Within r²SCAN, an O vacancy close to the o-HfO2(100)/a-SiO2 heterointerface (5.0 Å into the amorphous SiO2 from interface 1, total charge 0, reaction: Si-Si + a free H atom → Si• + H-Si, or a bridge of H) (remark: one path at one site in one model; an end point may not be fully relaxed; may include a change elsewhere in the stack; not checked against measurements) is found to have a saddle-point energy relative to the neutral site and a free H atom of -0.06 eV and an E_final (ref. neutral site + isolated H atom) of -1.51 eV.